Simulation summary

tetragonal CdO (P42/mnm, #136) by DFT (PBEsol) -> elastic constant C44 14.00 GPa
RbPb2PBr2 (P-6m2) by PET-MAD-S 1.6 (machine-learned potential) -> elastic constant C44 20.49 GPa, Poisson's ratio (Hill average) 0.294, longitudinal speed of sound in a polycrystal 2.883 km/s, transverse speed of sound in a polycrystal 1.558 km/s, elastic Debye temperature 162.5 K
rhombohedral AlGa5As6 (R3, #146) by PET-OMat-S (machine-learned potential) -> elastic constant C44 32.37 GPa, Poisson's ratio (Hill average) 0.236, Vickers hardness (empirical estimate) 5.791 GPa, longitudinal speed of sound in a polycrystal 4.806 km/s, transverse speed of sound in a polycrystal 2.825 km/s, elastic Debye temperature 324.3 K
Sc2YN3 (P-3m1) by PET-OMat-S (machine-learned potential) -> elastic constant C44 132.0 GPa
trigonal LuInO3 (P3m1, #156) by MACE-MPA-0 (machine-learned potential) -> elastic constant C44 70.40 GPa, Poisson's ratio (Hill average) 0.412, longitudinal speed of sound in a polycrystal 4.710 km/s, transverse speed of sound in a polycrystal 1.825 km/s, elastic Debye temperature 263.5 K
hexagonal TaC (P-62m, #189) by SevenNet-0 (machine-learned potential) -> elastic constant C44 95.11 GPa
rhombohedral Zr3Hf2O10 (R-3m, #166) by SevenNet-l3i5 (machine-learned potential) -> elastic constant C44 146.5 GPa, Poisson's ratio (Hill average) 0.318, longitudinal speed of sound in a polycrystal 6.874 km/s, transverse speed of sound in a polycrystal 3.553 km/s, elastic Debye temperature 529.5 K
zinc-blende ZnSe (F-43m) by DFT (r2SCAN) -> elastic constant C44 42.48 GPa, Poisson's ratio (Hill average) 0.298, longitudinal speed of sound in a polycrystal 4.490 km/s, transverse speed of sound in a polycrystal 2.410 km/s, elastic Debye temperature 283.4 K [measured: C44 44.1 GPa (cubic ZnS structure), Poisson's ratio 0.28 (zinc blende), longitudinal speed of sound 4.27 km/s (298 K), transverse speed of sound 2.46 km/s, Debye temperature 276 K]
cubic SnCsCl3 (Pm-3m, #221) by RPBE -> elastic constant C44 6.54 GPa, Poisson's ratio (Hill average) 0.293, longitudinal speed of sound in a polycrystal 3.184 km/s, transverse speed of sound in a polycrystal 1.723 km/s, elastic Debye temperature 170.4 K
hexagonal AlAgCo2 (P-6m2, #187) by EAM (force field) -> elastic constant C44 39.50 GPa, Poisson's ratio (Hill average) 0.338, longitudinal speed of sound in a polycrystal 5.019 km/s, transverse speed of sound in a polycrystal 2.481 km/s, elastic Debye temperature 343.6 K
tetragonal Al3PAs2 (I-4m2, #119) by PET-OMat-S (machine-learned potential) -> elastic constant C44 53.49 GPa
tetragonal ZrSnBa2O6 (P4/mmm, #123) by MACE-MPA-0 (machine-learned potential) -> elastic constant C44 77.29 GPa